First-principles data

formula	space group	system	functional	remark	result
wurtzite GaN	P6_3mc	Ta dopant on a Ga site, charge +2	DFT-HSE06	from a small supercell, whose images affect the defect strongly	d_Ta–N (4 nearest N) 1.94 angstrom; spring constant along the Ta–N axis for each of the 4 nearest N atoms 19.4 eV/Å²
2H-AlN	-	Ta dopant on an Al site, charge +2	DFT-HSE06	-	d_Ta–N (3 nearest N) 1.93 angstrom; spring constant along the Ta–N axis for each of the 3 nearest N atoms 21.2 eV/Å²; d(Ta–N) for the 4th nearest N atom 1.95 angstrom; Ta–N stretching force constant for the 4th nearest N atom 18.7 eV/Å²